DFT results

CuMnC2O6 in P2/c, #13 was studied in r²SCAN+U, where its shear modulus of elasticity equals 48 GPa and its elastic modulus equals 125 GPa. Within DFT (r2SCAN), IrCo2B in Pnma, #62 is found to have a shear modulus of elasticity of 59 GPa and an elastic modulus of 164 GPa. V2CaO6 in Cmce, #64 was studied in r²SCAN+rVV10, where its shear modulus of elasticity equals 27 GPa and its elastic modulus equals 64 GPa. MoFeY2O6 in P2_1/c, #14 was studied in r²SCAN+U, where its shear modulus of elasticity equals 79 GPa and its elastic modulus equals 208 GPa. Al3Fe in P4/mmm, #123 was studied in DFT (r2SCAN), where its shear modulus of elasticity equals 69 GPa and its elastic modulus equals 174 GPa. In the lab, Al3Fe (C2/m) shows a Young's modulus of 130 GPa. Mo3Ni2Cl14 in P-1, #2 was studied in r²SCAN+U+rVV10, where its shear modulus of elasticity equals 7 GPa and its elastic modulus equals 18 GPa. HfSc3H8 in I4/mmm, #139 was studied in DFT (r2SCAN), where its shear modulus of elasticity equals 72 GPa and its elastic modulus equals 178 GPa. PtPdCo2Ge2 in Amm2, #38 was studied in DFT (r2SCAN), where its shear modulus of elasticity equals 34 GPa and its elastic modulus equals 96 GPa.